{"formula": "CaWO4", "sg": "I41/a", "xc": "DFT-PBE", "density [g/cm³]": 5.875, "mean distance to the nearest neighbour [Å]": 1.919, "lattice constant a [Å]": 5.315, "lattice constant c [Å]": 11.52, "mean distance from the W site to its 4 nearest neighbours [Å]": 1.809, "experimental value": "density = 6.12 g/cm³ (293 K), a = 5.243, c = 11.376 Å (scheelite, single crystal, single-crystal X-ray diffraction)"}
{"formula": "BeMg3Hg3S7", "sg": "R3m, No. 160", "xc": "DFT (LDA)", "density [g/cm³]": 4.897, "mean distance to the nearest neighbour [Å]": 2.374, "lattice constant a [Å]": 3.946, "lattice constant c [Å]": 68.51, "mean distance from the Mg site to its 4 nearest neighbours [Å]": 2.417}
{"formula": "In2GaAs3", "sg": "Imm2", "xc": "DFT-PBE", "density [g/cm³]": 5.260, "mean distance to the nearest neighbour [Å]": 2.557, "lattice constant a [Å]": 4.269, "lattice constant b [Å]": 12.81, "lattice constant c [Å]": 6.050, "mean distance from the As site to its 4 nearest neighbours [Å]": 2.619}
{"formula": "Li4SbNbO6", "sg": "C2, No. 5", "xc": "DFT-PBE", "density [g/cm³]": 4.306, "mean distance to the nearest neighbour [Å]": 2.064, "lattice constant a [Å]": 5.473, "lattice constant b [Å]": 9.659, "lattice constant c [Å]": 5.206, "β of the conventional cell [°]": 108.5}
{"formula": "gamma-CuBr", "case": "+2% biaxial strain in the (001) plane", "xc": "DFT-PBEsol", "density [g/cm³]": 5.416, "mean distance to the nearest neighbour [Å]": 2.428, "shortest distance from Br to its first shell of neighbours [Å]": 2.428, "longest distance from Br to its first shell of neighbours [Å]": 2.428, "strain normal to the (001) plane [%]": -3.162, "experimental value": "unstrained CuBr (F-43m): density = 5.05 g/cm³"}
{"formula": "SnCSi2O8", "sg": "Imm2", "xc": "DFT-PBEsol", "density [g/cm³]": 4.399, "mean distance to the nearest neighbour [Å]": 1.578, "lattice constant a [Å]": 5.769, "lattice constant b [Å]": 6.138, "lattice constant c [Å]": 6.714, "mean distance from the C site to its 6 nearest neighbours [Å]": 2.019}
{"formula": "In2GaAlS6", "sg": "P-6m2, No. 187", "xc": "DFT-PBEsol", "density [g/cm³]": 4.175, "mean distance to the nearest neighbour [Å]": 2.429, "lattice constant a [Å]": 3.947, "lattice constant c [Å]": 15.29, "mean distance from the S site to its first shell of neighbours [Å]": 2.465}
{"formula": "CdMg3S4", "sg": "Amm2", "xc": "DFT-PBEsol", "density [g/cm³]": 2.698, "mean distance to the nearest neighbour [Å]": 2.443, "lattice constant a [Å]": 4.092, "lattice constant b [Å]": 9.661, "lattice constant c [Å]": 9.763, "mean distance from the S site to its 4 nearest neighbours [Å]": 2.468}
{"formula": "W2TiIrO8", "sg": "Cmm2, No. 35", "xc": "DFT-r2SCAN", "density [g/cm³]": 9.229, "mean distance to the nearest neighbour [Å]": 1.951, "lattice constant a [Å]": 6.748, "lattice constant b [Å]": 6.799, "lattice constant c [Å]": 5.771, "mean distance from the Ti site to its 6 nearest neighbours [Å]": 1.999}
{"formula": "ZrN", "sg": "P-6m2, No. 187", "xc": "DFT-PBEsol", "density [g/cm³]": 7.230, "mean distance to the nearest neighbour [Å]": 2.304, "lattice constant a [Å]": 3.106, "lattice constant c [Å]": 2.893, "shortest distance from Zr to another atom [Å]": 2.304, "experimental value": "ZrN (cubic, Fm-3m): density = 7.09 g/cm³ (298 K)"}
{"formula": "Ni4GaAl3", "sg": "P4/mmm", "xc": "DFT-PBEsol", "density [g/cm³]": 6.800, "mean distance to the nearest neighbour [Å]": 2.480, "lattice constant a [Å]": 5.713, "lattice constant c [Å]": 2.884, "mean distance from the Ga site to its 8 nearest neighbours [Å]": 2.484}
{"formula": "KFe2Hg9", "sg": "P6/mmm, No. 191", "xc": "DFT-PBE", "density [g/cm³]": 10.54, "mean distance to the nearest neighbour [Å]": 2.915, "lattice constant a [Å]": 9.268, "lattice constant c [Å]": 4.142, "mean distance from the Fe site to its 9 nearest neighbours [Å]": 2.865}
{"formula": "Pd3Co3GeSi2", "sg": "P-6, No. 174", "xc": "DFT-PBEsol", "density [g/cm³]": 9.142, "mean distance to the nearest neighbour [Å]": 2.358, "lattice constant a [Å]": 6.042, "lattice constant c [Å]": 3.590, "mean distance from the Co site to its 4 nearest neighbours [Å]": 2.327}
{"formula": "MnRu2Ge", "sg": "Fm-3m, No. 225", "xc": "DFT-PBEsol", "remark": "not the ground state", "density [g/cm³]": 10.51, "mean distance to the nearest neighbour [Å]": 2.567, "lattice constant a [Å]": 5.929, "mean distance from the Ru site to its 8 nearest neighbours [Å]": 2.567, "experimental value": "a = 5.985 Å (L21, 298 K)"}
{"formula": "NiCoSn2", "sg": "P6/mmm, No. 191", "xc": "DFT-PBEsol", "density [g/cm³]": 8.881, "mean distance to the nearest neighbour [Å]": 2.583, "lattice constant a [Å]": 5.220, "lattice constant c [Å]": 8.441, "mean distance from the Ni site to its 10 nearest neighbours [Å]": 2.615}
{"formula": "α-cristobalite GeO2", "sg": "P41212", "xc": "DFT-PBE", "density [g/cm³]": 3.684, "mean distance to the nearest neighbour [Å]": 1.765, "lattice constant a [Å]": 5.085, "lattice constant c [Å]": 7.295, "shortest distance from Ge to another atom [Å]": 1.765, "experimental value": "a = 4.99, c = 7.06 Å (α-cristobalite type); GeO2 (amorphous, vitreous): density = 3.637 g/cm³ (298 K)"}
{"formula": "PbSrGe2O6", "sg": "P4/mmm, No. 123", "xc": "DFT-PBE", "density [g/cm³]": 7.647, "mean distance to the nearest neighbour [Å]": 2.092, "lattice constant a [Å]": 3.875, "lattice constant c [Å]": 7.751, "mean distance from the Pb site to its 12 nearest neighbours [Å]": 2.762}
{"formula": "Zr4Co7Ge6", "sg": "Im-3m, No. 229", "case": "+1.5% uniaxial strain along [001]", "xc": "DFT-PBE", "density [g/cm³]": 8.174, "mean distance to the nearest neighbour [Å]": 2.516, "shortest distance from Ge to its first shell of neighbours [Å]": 2.425, "longest distance from Ge to its first shell of neighbours [Å]": 2.878, "mean transverse strain [%]": -0.413}
{"formula": "ZrSi5C6", "sg": "P3m1", "xc": "DFT-PBE", "density [g/cm³]": 3.684, "mean distance to the nearest neighbour [Å]": 1.922, "lattice constant a [Å]": 3.159, "lattice constant c [Å]": 15.84, "mean distance from the Zr site to its 4 nearest neighbours [Å]": 2.133}
{"formula": "HCdOF", "sg": "P63mc", "xc": "DFT-PBE", "density [g/cm³]": 4.759, "mean distance to the nearest neighbour [Å]": 1.652, "lattice constant a [Å]": 3.574, "mean distance from the F site to its 6 nearest neighbours [Å]": 2.496}
{"formula": "WSe3", "sg": "Pm-3m, No. 221", "xc": "DFT-PBE", "density [g/cm³]": 5.777, "mean distance to the nearest neighbour [Å]": 2.473, "lattice constant a [Å]": 4.945, "mean distance from the Se site to its 2 nearest neighbours [Å]": 2.473}
{"formula": "RuNiCuAl", "sg": "P4mm, No. 99", "xc": "DFT-PBEsol", "density [g/cm³]": 8.555, "mean distance to the nearest neighbour [Å]": 2.479, "lattice constant a [Å]": 2.760, "lattice constant c [Å]": 6.380, "mean distance from the Ru site to its 14 nearest neighbours [Å]": 2.713}
{"formula": "LiNbO3", "sg": "Cmcm", "xc": "DFT-PBEsol", "density [g/cm³]": 3.542, "mean distance to the nearest neighbour [Å]": 1.897, "lattice constant a [Å]": 6.539, "lattice constant b [Å]": 7.543, "lattice constant c [Å]": 5.621, "shortest distance from Nb to another atom [Å]": 1.777, "experimental value": "LiNbO3 (R3c): density = 4.64 g/cm³ (298 K)"}
{"formula": "Ga3AlAsP2Sb", "sg": "Amm2, No. 38", "xc": "DFT-PBEsol", "density [g/cm³]": 4.522, "mean distance to the nearest neighbour [Å]": 2.410, "lattice constant a [Å]": 8.027, "lattice constant b [Å]": 8.013, "lattice constant c [Å]": 11.30}
{"formula": "tetragonal AgInS2", "xc": "DFT-PBE", "density [g/cm³]": 4.715, "mean distance to the nearest neighbour [Å]": 2.526, "lattice constant a [Å]": 5.927, "lattice constant c [Å]": 11.50, "mean distance from the S site to its 4 nearest neighbours [Å]": 2.542, "experimental value": "density = 5 g/cm³ (chalcopyrite, low-temperature form), a = 5.828, c = 11.19 Å (chalcopyrite, L.T., 298 K)"}
{"formula": "face-centered cubic Ru", "xc": "DFT-PBE", "density [g/cm³]": 12.17, "mean distance to the nearest neighbour [Å]": 2.692, "lattice constant a [Å]": 3.807, "shortest distance from Ru to another atom [Å]": 2.692, "experimental value": "Ru (hcp, P63/mmc): density = 12.1 g/cm³"}
{"formula": "beta-Si3N4", "case": "at 4 GPa, started as P63", "xc": "DFT-PBEsol", "density [g/cm³]": 3.227, "mean distance to the nearest neighbour [Å]": 1.728, "shortest distance from Si to another atom [Å]": 1.725, "experimental value": "Si3N4 (β, P63/m) at ambient pressure: density = 3200 kg/m³, or 3.2 g/cm³"}
{"formula": "LiSe", "sg": "P63/mmc, No. 194", "xc": "DFT-PBEsol", "density [g/cm³]": 3.804, "mean distance to the nearest neighbour [Å]": 2.579, "lattice constant a [Å]": 4.157, "lattice constant c [Å]": 10.03, "mean distance from the Se site to its first shell of neighbours [Å]": 2.451}
{"formula": "Sb2PClI2", "sg": "Pmc21, No. 26", "xc": "PBE+D3(BJ)", "density [g/cm³]": 5.240, "mean distance to the nearest neighbour [Å]": 2.797, "lattice constant a [Å]": 4.000, "lattice constant b [Å]": 10.39, "lattice constant c [Å]": 8.595, "mean distance from the P site to its 3 nearest neighbours [Å]": 2.607}
{"formula": "AsVS2Se2", "sg": "P3m1, No. 156", "xc": "PBE+D3(BJ)", "density [g/cm³]": 4.979, "mean distance to the nearest neighbour [Å]": 2.474, "lattice constant a [Å]": 3.266, "lattice constant c [Å]": 12.56, "mean distance from the As site to its 6 nearest neighbours [Å]": 2.592}
{"formula": "ordered In0.125Al0.875", "sg": "P4/mmm, No. 123", "xc": "DFT-PBEsol", "density [g/cm³]": 3.627, "mean distance to the nearest neighbour [Å]": 2.855, "lattice constant a [Å]": 5.888, "lattice constant c [Å]": 4.010, "mean distance from the In site to its 12 nearest neighbours [Å]": 2.950}
{"formula": "TiTaO4", "sg": "I-4m2, No. 119", "xc": "DFT-PBE", "density [g/cm³]": 6.369, "mean distance to the nearest neighbour [Å]": 2.007, "lattice constant a [Å]": 3.928, "lattice constant c [Å]": 9.896, "mean distance from the Ti site to its 6 nearest neighbours [Å]": 2.044}